DFT results

FeCrO3(PO4) (P21) (element: Li) was studied in r²SCAN+U, where its mean binding energy of lithium atoms occupying interstitial voids equals 3.67 eV atom⁻¹, its V_avg for Li intercalation equals 3.67 V, its volume increase of the Li-filled structure relative to the unfilled host equals -5.9 %, its inserted Li per f.u. equals 1 and its E_hull of the Li-filled phase (that phase excluded from the hull) equals 63 meV/atom.

ErAgP2Se6 (P-31c, #163) was studied in r²SCAN+rVV10, where its V/N equals 25.2 A^3/atom.

Within r²SCAN+U, KV4O2F5 (Pmm2, #25) is found to have a calculated band gap of 1.17 eV.

K2NiI6 (P4/mnc) was studied in r²SCAN+rVV10, where its crystal density equals 4.70 g/cm3, its formation energy with respect to competing phases equals 80 meV/atom and its cohesive energy equals 2.51 eV atom⁻¹.

K14Co8O23 (C2/m) was studied in r²SCAN+U, where its largest atom-resolved magnetic moment equals 2.85 μB, its saturation magnetisation μ_0M_s equals 0.00 T and its energy change from FM to the most stable non-FM ordering equals -296 meV per magnetic atom.

Within DFT-r2SCAN, RaCaSn (P4/nmm) is found to have a V/N of 40.8 A^3/atom.

TlAcSe2 (I41/amd, #141) was studied in r²SCANh, where its magnetic moment equals 0.00 μB/atom.

Within DFT-r2SCAN, Ba2Be3O5 (P-421m, #113) is found to have a crystal density of 4.33 g/cm3, a formation energy with respect to competing phases of 118 meV/atom and a cohesive energy of 5.78 eV atom⁻¹.

Within DFT-r2SCAN, Ti3W2C5 (R-3m) is found to have a shear modulus G of 227 GPa and a modulus of elasticity of 551 GPa.

Within DFT-r2SCAN, Zr3Be4Si2 (P-62m, #189) is found to have a V/N of 14.2 A^3/atom.

Within r²SCAN+rVV10, PdTeBr (C2/m) is found to have a ΔE_f of -0.35 eV atom⁻¹.

Within DFT-r2SCAN, CuVO2 (C2/m, #12) is found to have a V/N of 10.9 A^3/atom.

Be6Fe2O9 (Cm, #8) was studied in r²SCAN+U, where its magnetic moment equals 0.00 μB/atom.

TaVW4Al2 (P-4m2, #115) was studied in DFT-r2SCAN, where its shear modulus G equals 130 GPa and its modulus of elasticity equals 329 GPa.

LaRh2Sb2 (P4/nmm) was studied in DFT-r2SCAN, where its magnetic moment equals 0.00 μB/atom.

RbAuBr3Cl (P21, #4) was studied in r²SCAN+rVV10, where its ΔE_f equals -0.94 eV atom⁻¹.

Within DFT-r2SCAN, GdCu4Au (F-43m) is found to have a crystal density of 11.31 g/cm3, a formation energy with respect to competing phases of -17 meV/atom, a cohesive energy of 4.15 eV atom⁻¹ and a density of states at the Fermi level of 0.49 per eV per atom.

As measured, K2GeF6 (Fm-3m) has a density of 3.01 g/cm³ (cubic). Within PBE0, K2GeF6 (Fm-3m) is found to have a calculated direct band gap of 9.51 eV, a crystal density of 3.04 g/cm3 and a formation energy with respect to competing phases of -57 meV/atom.

Within DFT-HSE06, SrSeO3 (P21/m, #11) is found to have a calculated band gap of 5.15 eV.

Within DFT-r2SCAN, BaCu2O2 (I41/amd, #141) is found to have a magnetic moment of 0.00 μB/atom.

La2SnS5 (Pbam, #55) was studied in DFT-r2SCAN, where its V/N equals 22.8 A^3/atom.

Within DFT-r2SCAN, Tl2CaO4 (Cmcm, #63) is found to have a crystal density of 8.78 g/cm3, a formation energy with respect to competing phases of -1 meV/atom and a cohesive energy of 4.01 eV atom⁻¹.

Li7MgN3 (Amm2, #38) was studied in DFT-r2SCAN, where its V/N equals 12.0 A^3/atom.

cubic perovskite BaThO3 was studied in DFT-HSE06, where its calculated direct band gap equals 4.62 eV.